Relaxed structures from a DFT study of interstitial Be at the Ga core of the 90° Shockley partial in GaSb (F-43m)

They can include metastable forms and reference structures, such as a clean host or a free molecule. Learned potentials proposed many of the starting structures, and made any amorphous part.

The defect in the dipole's cell (BeGa288Sb288, charge +1, net moment 1 μB), relaxed in r2SCAN:
577
Lattice="21.2393 -21.3152 0.0118 23.7565 21.3152 -0.032 0 0 17.3492" pbc="T T T"
Sb 22.113 -18.206 0.018
Ga 24.578 -17.298 0.006
Sb 16.97 -14.643 0.012
Sb 24.479 -14.643 0.008
Ga 19.477 -13.752 0.014
Sb 11.88 -11.107 0.017
Sb 19.441 -11.09 0.01
Sb 26.915 -11.064 0
Ga 21.947 -10.204 0.007
Sb 21.982 -7.545 0.008
Ga 16.981 -6.656 0.003
Ga 24.489 -6.652 0.003
Ga 31.922 -6.694 0.011
Ga 9.3 -6.641 0.008
Sb 9.207 -3.972 0
Sb 17.106 -3.993 -0.003
Sb 24.611 -3.993 0.001
Sb 31.973 -4.047 0.002
Ga 4.146 -3.113 0.011
Ga 19.659 -3.11 0.005
Sb 20.022 -0.464 0
Ga 8.562 0.421 0.016
Ga 1.249 0.454 0.044
Sb 22.855 3.108 0.001
Sb 38.35 3.054 0.006
Sb 15.473 3.25 0.028
Ga 33.081 3.897 0.047
Ga 25.384 4.012 -0.003
Ga 40.843 4.012 -0.006
Ga 17.979 4.062 0.024
Sb 33.098 6.594 0.011
Sb 18.055 6.691 0.012
Sb 25.5 6.668 -0.001
Ga 28.025 7.542 0
Ga 35.627 7.512 -0.009
Ga 20.547 7.569 0.004
Sb 13.121 10.173 -0.01
Sb 20.568 10.214 0.003
Sb 28.061 10.206 -0.004
Ga 15.606 11.043 0.024
Ga 23.059 11.105 -0.005
Ga 30.58 11.085 0.005
Sb 23.022 13.758 -0.007
Sb 30.552 13.757 -0.012
Ga 18.055 14.577 -0.016
Ga 25.514 14.649 -0.012
Sb 25.409 17.305 -0.017
Ga 20.407 18.181 -0.016
Sb 3.783 -0.456 0.08
Sb 15.584 13.678 0.056
Ga 34.477 -3.26 0.156
Ga 15.067 0.677 0.329
Sb 35.005 -0.68 0.634
Ga 12.728 0.585 1.246
Sb 37.618 -0.655 1.929
Sb 13.226 -3.876 1.999
Sb 30.622 -11.084 2.143
Ga 13.171 -6.576 2.096
Sb 31.096 -0.494 2.099
Ga 26.285 0.459 2.095
Sb 11.761 3.091 2.142
Ga 6.995 4.086 2.109
Ga 9.397 7.609 2.092
Ga 24.12 18.191 2.148
Sb 18.383 -18.198 2.185
Ga 20.867 -17.293 2.185
Sb 20.745 -14.641 2.179
Sb 28.172 -14.599 2.153
Ga 15.652 -13.806 2.181
Ga 23.233 -13.749 2.173
Sb 15.649 -11.116 2.172
Sb 23.196 -11.096 2.172
Ga 33.124 -10.278 2.16
Ga 10.622 -10.184 2.188
Ga 18.172 -10.216 2.182
Ga 25.682 -10.194 2.172
Sb 33.114 -7.656 2.161
Sb 10.634 -7.485 2.169
Sb 18.212 -7.542 2.187
Sb 25.713 -7.545 2.169
Ga 20.739 -6.661 2.18
Ga 28.209 -6.667 2.16
Sb 5.45 -3.976 2.19
Sb 20.868 -3.998 2.185
Sb 28.305 -4.013 2.157
Ga 38.008 -3.268 2.163
Ga 30.802 -3.15 2.173
Ga 15.863 -3.073 2.151
Ga 23.395 -3.092 2.167
Ga 7.96 -3.049 2.208
Sb 16.456 -0.455 2.247
Sb 23.731 -0.444 2.155
Ga 5.044 0.477 2.229
Ga 18.944 0.456 2.204
Ga 42.515 0.466 2.154
Sb 4.572 3.116 2.17
Sb 19.153 3.109 2.182
Sb 26.638 3.104 2.152
Ga 36.933 3.847 2.164
Ga 21.654 4.011 2.174
Ga 29.213 3.957 2.156
Ga 14.247 4.086 2.201
Sb 29.296 6.634 2.159
Sb 36.882 6.559 2.154
Sb 14.314 6.713 2.185
Sb 21.764 6.665 2.171
Ga 16.822 7.536 2.183
Ga 31.842 7.494 2.194
Ga 24.266 7.564 2.168
Sb 16.84 10.174 2.189
Sb 24.304 10.222 2.167
Sb 31.866 10.19 2.171
Ga 19.32 11.081 2.173
Ga 26.811 11.111 2.163
Sb 19.284 13.729 2.171
Sb 26.786 13.774 2.16
Ga 21.76 14.632 2.162
Ga 29.295 14.67 2.16
Sb 21.651 17.285 2.154
Sb 23.784 20.852 2.161
Ga 35.592 -6.815 2.263
Sb 35.565 -4.19 2.345
Sb 7.636 -0.378 2.337
Sb 34.286 3.001 2.27
Ga 33.558 0.426 2.541
Be 11.037 1.062 3.458
Sb 12.806 -0.523 3.906
Ga 12.024 -3.111 4.244
Ga 38.643 0.438 4.237
Sb 16.965 -14.659 4.345
Sb 24.468 -14.645 4.346
Ga 19.473 -13.766 4.346
Ga 26.94 -13.749 4.34
Sb 19.443 -11.104 4.344
Sb 26.899 -11.109 4.338
Ga 14.391 -10.177 4.33
Ga 21.949 -10.216 4.342
Ga 29.381 -10.246 4.323
Sb 21.987 -7.557 4.34
Sb 29.379 -7.616 4.329
Sb 14.413 -7.48 4.303
Ga 31.88 -6.844 4.329
Ga 24.488 -6.655 4.336
Ga 9.382 -6.553 4.348
Sb 31.881 -4.23 4.318
Sb 24.608 -4 4.33
Sb 9.38 -3.839 4.343
Ga 4.116 -3.114 4.347
Ga 27.114 -3.106 4.322
Sb 3.763 -0.454 4.342
Sb 27.393 -0.454 4.303
Sb 41.228 -0.465 4.259
Ga 29.892 0.429 4.25
Ga 1.242 0.46 4.337
Sb 15.459 3.125 4.325
Sb 22.87 3.108 4.338
Sb 38.312 3.087 4.323
Sb 8.151 3.299 4.339
Ga 17.957 4.006 4.35
Ga 25.401 4.005 4.325
Ga 40.834 3.995 4.312
Ga 10.58 4.252 4.346
Sb 18.039 6.652 4.35
Sb 25.516 6.669 4.329
Sb 10.646 6.845 4.277
Ga 20.532 7.547 4.339
Ga 35.628 7.493 4.334
Ga 13.143 7.63 4.349
Ga 28.042 7.553 4.324
Sb 13.124 10.244 4.343
Sb 20.56 10.196 4.338
Sb 28.086 10.227 4.325
Ga 23.049 11.099 4.335
Ga 30.609 11.125 4.332
Sb 23.012 13.753 4.332
Sb 30.613 13.815 4.322
Ga 18.055 14.609 4.348
Ga 25.504 14.644 4.325
Sb 25.389 17.299 4.319
Ga 20.406 18.2 4.318
Sb 22.117 -18.203 4.353
Ga 24.583 -17.29 4.352
Sb 11.88 -11.12 4.351
Ga 16.959 -6.624 4.355
Sb 39.209 -4.062 4.368
Sb 17.057 -3.949 4.368
Ga 19.632 -3.089 4.352
Sb 19.999 -0.443 4.431
Ga 15.277 0.475 4.399
Ga 22.549 0.458 4.362
Sb 30.437 3.052 4.353
Ga 33.057 3.891 4.447
Sb 33.089 6.586 4.393
Ga 15.627 11.045 4.366
Sb 15.605 13.666 4.398
Ga 34.297 -3.294 4.505
Ga 8.877 0.762 4.474
Sb 33.804 -0.7 4.973
Ga 11.267 0.69 5.848
Sb 31.179 -0.675 6.271
Ga 42.471 0.45 6.449
Sb 11.823 3.233 6.417
Sb 18.352 -18.209 6.521
Ga 20.846 -17.31 6.52
Sb 20.731 -14.654 6.52
Sb 28.172 -14.581 6.53
Ga 15.699 -13.755 6.514
Ga 23.222 -13.764 6.52
Sb 15.673 -11.083 6.496
Sb 23.182 -11.109 6.516
Sb 30.623 -11.074 6.502
Ga 10.623 -10.192 6.522
Ga 18.192 -10.205 6.511
Ga 25.669 -10.213 6.507
Ga 33.117 -10.242 6.526
Sb 25.692 -7.566 6.508
Sb 33.107 -7.622 6.527
Sb 10.632 -7.493 6.52
Sb 18.231 -7.542 6.506
Ga 20.754 -6.661 6.508
Ga 28.186 -6.707 6.5
Ga 13.169 -6.594 6.498
Sb 28.249 -4.065 6.498
Sb 5.444 -3.985 6.503
Sb 20.882 -4.003 6.506
Sb 13.232 -3.898 6.489
Ga 30.74 -3.271 6.468
Ga 37.948 -3.152 6.516
Ga 23.409 -3.099 6.503
Ga 7.945 -3.042 6.486
Sb 23.755 -0.452 6.517
Sb 37.644 -0.492 6.475
Sb 7.495 -0.377 6.467
Ga 4.957 0.477 6.489
Ga 26.265 0.473 6.493
Sb 4.575 3.125 6.51
Sb 19.133 3.094 6.524
Sb 26.619 3.117 6.504
Ga 14.335 4.048 6.505
Ga 21.647 3.996 6.505
Ga 29.174 3.997 6.493
Ga 37.035 3.976 6.531
Sb 36.948 6.645 6.503
Sb 14.336 6.686 6.501
Sb 21.76 6.656 6.506
Sb 29.281 6.661 6.502
Ga 16.83 7.544 6.522
Ga 31.82 7.53 6.535
Ga 9.405 7.615 6.483
Ga 24.267 7.552 6.498
Sb 16.846 10.181 6.535
Sb 24.305 10.213 6.499
Sb 31.858 10.212 6.51
Ga 19.329 11.077 6.508
Ga 26.813 11.101 6.495
Sb 19.294 13.722 6.507
Sb 26.786 13.767 6.489
Ga 21.762 14.65 6.498
Ga 29.294 14.661 6.486
Sb 21.655 17.306 6.493
Ga 24.127 18.208 6.487
Sb 23.795 20.868 6.469
Ga 35.595 -6.797 6.57
Sb 35.557 -4.175 6.624
Ga 15.824 -3.023 6.556
Ga 18.695 0.454 6.59
Sb 34.509 3.062 6.609
Ga 6.995 4.109 6.553
Sb 16.086 -0.362 6.758
Ga 35.175 0.478 6.878
Sb 11.053 -0.443 8.262
Ga 30.128 0.441 8.537
Sb 14.447 -7.533 8.645
Ga 11.723 -3.062 8.551
Sb 27.543 -0.459 8.6
Sb 30.47 3.084 8.635
Ga 10.67 4.114 8.636
Sb 10.647 6.736 8.63
Sb 22.112 -18.21 8.688
Ga 24.577 -17.306 8.694
Sb 24.477 -14.651 8.686
Sb 16.967 -14.648 8.689
Ga 19.473 -13.755 8.692
Ga 26.934 -13.707 8.691
Sb 11.88 -11.113 8.696
Sb 19.44 -11.092 8.687
Sb 26.906 -11.071 8.682
Ga 14.403 -10.213 8.671
Ga 21.946 -10.206 8.685
Ga 29.393 -10.203 8.671
Sb 29.408 -7.569 8.675
Sb 21.982 -7.546 8.685
Ga 16.983 -6.657 8.677
Ga 24.489 -6.653 8.68
Ga 31.899 -6.725 8.69
Ga 9.302 -6.635 8.685
Sb 31.93 -4.089 8.677
Sb 39.191 -4.072 8.669
Sb 9.211 -3.962 8.681
Sb 17.108 -3.994 8.675
Sb 24.609 -3.994 8.679
Ga 4.158 -3.097 8.685
Ga 19.66 -3.11 8.678
Ga 27.122 -3.1 8.67
Sb 20.019 -0.463 8.683
Sb 41.351 -0.467 8.651
Sb 3.852 -0.434 8.711
Ga 38.837 0.394 8.657
Ga 1.282 0.453 8.678
Ga 8.58 0.476 8.713
Ga 22.533 0.46 8.662
Sb 38.341 3.043 8.684
Sb 8.253 3.142 8.668
Sb 22.857 3.107 8.679
Sb 15.525 3.243 8.706
Ga 33.076 3.896 8.732
Ga 25.385 4.011 8.673
Ga 40.83 4.005 8.671
Ga 18.006 4.07 8.689
Sb 33.096 6.591 8.692
Sb 18.072 6.699 8.689
Sb 25.501 6.668 8.673
Ga 28.026 7.544 8.674
Ga 35.629 7.504 8.673
Ga 13.133 7.577 8.67
Ga 20.558 7.577 8.677
Sb 13.126 10.198 8.665
Sb 20.578 10.222 8.678
Sb 28.063 10.209 8.671
Ga 15.612 11.061 8.702
Ga 23.067 11.116 8.667
Ga 30.582 11.088 8.681
Sb 15.582 13.693 8.735
Sb 23.029 13.77 8.663
Sb 30.555 13.762 8.666
Ga 18.047 14.604 8.666
Ga 25.522 14.661 8.659
Sb 25.42 17.319 8.651
Ga 20.395 18.189 8.661
Ga 34.412 -3.273 8.817
Ga 14.961 0.684 9.024
Sb 34.884 -0.711 9.226
Ga 12.682 0.677 10.029
Sb 13.237 -3.874 10.683
Sb 37.518 -0.576 10.726
Sb 11.877 3.15 10.745
Sb 28.181 -14.609 10.835
Sb 15.65 -11.118 10.85
Sb 23.194 -11.099 10.849
Sb 30.625 -11.089 10.829
Ga 33.126 -10.275 10.843
Sb 33.116 -7.655 10.839
Sb 10.633 -7.474 10.849
Sb 25.709 -7.547 10.849
Ga 28.204 -6.673 10.846
Ga 13.172 -6.567 10.77
Sb 28.299 -4.02 10.842
Ga 38 -3.171 10.845
Ga 15.863 -3.05 10.82
Ga 23.392 -3.091 10.845
Sb 31.082 -0.503 10.792
Sb 23.727 -0.442 10.832
Ga 26.28 0.459 10.773
Ga 42.543 0.461 10.81
Sb 4.584 3.102 10.846
Sb 26.634 3.105 10.831
Ga 29.209 3.961 10.833
Ga 7.009 4.071 10.812
Ga 14.283 4.161 10.832
Sb 36.884 6.55 10.836
Sb 29.295 6.637 10.835
Sb 21.764 6.662 10.846
Ga 9.407 7.603 10.795
Ga 24.265 7.565 10.842
Sb 24.305 10.223 10.84
Sb 31.867 10.191 10.848
Ga 19.333 11.101 10.846
Ga 26.811 11.114 10.837
Sb 19.292 13.745 10.841
Sb 26.788 13.777 10.832
Ga 21.768 14.642 10.832
Ga 29.295 14.676 10.837
Sb 21.659 17.291 10.821
Ga 24.127 18.196 10.816
Sb 23.817 20.856 10.802
Sb 18.38 -18.204 10.857
Ga 20.862 -17.299 10.858
Sb 20.746 -14.645 10.854
Ga 15.652 -13.808 10.86
Ga 23.233 -13.754 10.851
Ga 10.621 -10.176 10.864
Ga 18.171 -10.215 10.857
Ga 25.68 -10.196 10.854
Sb 18.211 -7.541 10.864
Ga 35.587 -6.786 10.937
Ga 20.738 -6.659 10.855
Sb 5.458 -3.973 10.863
Sb 20.865 -3.996 10.862
Ga 30.795 -3.16 10.852
Ga 7.962 -3.028 10.895
Sb 16.421 -0.435 10.918
Ga 5.088 0.462 10.904
Ga 18.911 0.453 10.879
Sb 34.296 2.984 10.943
Sb 19.15 3.106 10.859
Ga 36.947 3.835 10.853
Ga 21.648 4.008 10.85
Sb 14.355 6.767 10.858
Ga 31.842 7.494 10.873
Ga 16.85 7.574 10.857
Sb 16.857 10.203 10.864
Sb 35.57 -4.161 11
Sb 7.681 -0.36 11.047
Ga 33.551 0.41 11.198
Sb 12.678 -0.398 12.542
Ga 12.069 -2.991 12.898
Ga 29.876 0.437 12.923
Ga 38.787 0.44 12.869
Ga 10.656 4.121 12.939
Sb 10.656 6.744 12.943
Sb 22.115 -18.207 13.024
Ga 24.582 -17.301 13.022
Sb 16.973 -14.655 13.021
Sb 24.473 -14.653 13.02
Ga 19.478 -13.761 13.02
Ga 26.946 -13.756 13.016
Sb 11.879 -11.117 13.026
Sb 19.445 -11.1 13.019
Sb 26.902 -11.114 13.015
Ga 29.388 -10.257 13.01
Ga 14.39 -10.171 13.005
Ga 21.949 -10.212 13.017
Sb 21.986 -7.554 13.017
Sb 29.384 -7.624 13.011
Sb 14.41 -7.474 12.978
Ga 31.882 -6.843 13.007
Ga 24.486 -6.652 13.014
Ga 16.955 -6.617 13.028
Ga 9.383 -6.515 13.024
Sb 31.889 -4.229 12.996
Sb 39.22 -4.051 13.016
Sb 24.606 -3.998 13.009
Sb 17.048 -3.943 13.039
Sb 9.41 -3.801 13.021
Ga 4.113 -3.122 13.017
Ga 19.622 -3.087 13.027
Ga 27.112 -3.105 13.004
Sb 3.762 -0.462 13
Sb 27.384 -0.453 12.983
Sb 41.34 -0.464 12.966
Ga 1.252 0.457 12.995
Ga 22.539 0.459 13.036
Sb 15.435 3.102 12.969
Sb 22.86 3.109 13.018
Sb 30.438 3.055 13.026
Sb 38.335 3.077 13.011
Sb 8.195 3.232 13.002
Ga 17.922 3.992 13.019
Ga 25.392 4.007 13.002
Ga 40.84 4 12.99
Sb 18.036 6.643 13.021
Sb 25.513 6.671 13.004
Ga 20.526 7.541 13.012
Ga 35.629 7.495 13.008
Ga 13.127 7.612 13.021
Ga 28.039 7.557 12.999
Sb 13.122 10.231 13.021
Sb 20.559 10.191 13.008
Sb 28.086 10.231 13
Ga 15.622 11.05 13.039
Ga 23.047 11.095 13.008
Ga 30.61 11.134 13.006
Sb 23.011 13.749 13.003
Sb 30.618 13.824 12.997
Ga 18.057 14.62 13.016
Ga 25.501 14.639 12.998
Sb 25.387 17.294 12.989
Ga 20.426 18.198 12.993
Sb 19.991 -0.441 13.098
Ga 15.156 0.435 13.058
Ga 33.067 3.876 13.117
Sb 33.094 6.577 13.069
Sb 15.606 13.674 13.066
Ga 34.308 -3.294 13.172
Ga 8.79 0.666 13.325
Sb 33.85 -0.698 13.662
Ga 11.069 0.653 14.335
Sb 31.196 -0.659 14.926
Ga 30.756 -3.252 15.141
Sb 37.728 -0.49 15.09
Ga 42.557 0.459 15.129
Sb 11.812 3.123 15.08
Ga 14.286 4.015 15.142
Ga 9.427 7.555 15.142
Sb 18.364 -18.209 15.197
Ga 20.852 -17.306 15.195
Sb 20.737 -14.65 15.193
Sb 28.178 -14.606 15.199
Ga 15.701 -13.751 15.186
Ga 23.226 -13.76 15.189
Sb 15.672 -11.078 15.17
Sb 23.186 -11.105 15.188
Sb 30.635 -11.119 15.177
Ga 33.117 -10.25 15.202
Ga 10.621 -10.182 15.193
Ga 18.191 -10.201 15.184
Ga 25.673 -10.208 15.178
Sb 25.697 -7.561 15.182
Sb 33.114 -7.625 15.202
Sb 10.631 -7.483 15.189
Sb 18.227 -7.538 15.179
Ga 35.602 -6.794 15.244
Ga 20.75 -6.659 15.183
Ga 28.192 -6.699 15.174
Ga 13.164 -6.568 15.166
Sb 28.264 -4.058 15.174
Sb 5.423 -4.015 15.176
Sb 20.877 -4.001 15.179
Sb 13.216 -3.874 15.153
Ga 37.978 -3.156 15.173
Ga 7.914 -3.067 15.161
Ga 23.404 -3.097 15.179
Ga 15.809 -3.027 15.231
Sb 23.749 -0.451 15.19
Sb 7.326 -0.449 15.224
Ga 4.848 0.453 15.208
Ga 26.255 0.479 15.167
Sb 4.572 3.113 15.179
Sb 19.106 3.094 15.199
Sb 26.618 3.121 15.178
Ga 21.626 3.994 15.185
Ga 29.174 4 15.165
Ga 37.048 3.982 15.196
Ga 7.005 4.079 15.18
Sb 14.329 6.659 15.167
Sb 21.751 6.652 15.182
Sb 29.281 6.664 15.176
Sb 36.949 6.65 15.177
Ga 16.817 7.533 15.187
Ga 24.259 7.546 15.174
Ga 31.821 7.532 15.204
Sb 16.841 10.172 15.204
Sb 24.297 10.205 15.174
Sb 31.858 10.215 15.182
Ga 19.325 11.068 15.177
Ga 26.804 11.09 15.17
Sb 19.297 13.712 15.17
Sb 26.772 13.751 15.165
Ga 21.766 14.639 15.173
Ga 29.276 14.641 15.159
Sb 21.664 17.293 15.166
Ga 24.134 18.2 15.163
Sb 23.848 20.865 15.154
Sb 35.579 -4.166 15.292
Ga 18.691 0.453 15.258
Sb 34.528 3.047 15.287
Sb 16.089 -0.368 15.391
Ga 35.284 0.475 15.549
Sb 11.038 -0.436 16.843
Ga 11.704 -3.03 17.219
Ga 30.13 0.442 17.195
Ga 38.911 0.424 17.241
Ga 26.938 -13.702 17.348
Ga 14.402 -10.206 17.344
Ga 29.407 -10.196 17.328
Sb 29.429 -7.555 17.342
Sb 14.444 -7.524 17.312
Sb 39.21 -4.099 17.323
Ga 27.123 -3.095 17.338
Sb 27.542 -0.455 17.267
Sb 41.403 -0.468 17.311
Ga 22.535 0.461 17.336
Sb 8.201 3.091 17.325
Sb 30.474 3.084 17.303
Ga 10.615 4.03 17.258
Sb 10.65 6.669 17.315
Ga 13.124 7.546 17.333
